Q: What does vdW-DF3-opt1 give for SnGeC5Si in I-4, tetragonal (remark: doubtful: it includes the strain energy of another functional's geometry)?
A: The formation energy from the elements is 0.7 eV/atom.

Task: estimate the r2SCAN result for niobium on the palladium site in Pd2In3 in P-3m1, trigonal (8.33% Nb).
Answer: a 4.588 Å, c lattice constant 5.558 Å, average nearest-neighbor distance at the 11-coordinate dopant site 2.921 Å and relative change in volume per atom 1.488 %

Task: estimate the HSE06 result for a HgGa4P4Se(11-20) slab in R3m, rhombohedral (3.9 Å film).
Answer: E_vac − E_VBM 6.1 eV

Q: What does r2SCAN give for VFeF6 in R-3 (remark: doubtful)?
A: The computed gap between the highest occupied and lowest unoccupied levels is 0.298 eV.

Q: What does r2SCAN give for a neutral molybdenum monovacancy (next to 1 C and 2 N) in Ti5Mo3C2N2 in C2, monoclinic (36-atom cell)?
A: The density of electronic states g(E) within roughly 0.4 eV on either side of the Fermi level is 0.570 states/eV per atom.

Task: estimate the HISS result for RaGaAs in P3m1, trigonal.
Answer: computed band gap 0.7 eV

Q: What does PET-OMat-S+D3(BJ) (machine-learned potential) give for BiRhBr6 in C2, monoclinic (remark: without LO-TO splitting)?
A: The highest Γ-point phonon frequency is 241 cm⁻¹.

Task: estimate the r²SCAN+D3(BJ)+SOC result for gold on the palladium site in CaMgPd2Si2 in P-3m1, trigonal (1 in 18).
Answer: substitutional energy 0.4 eV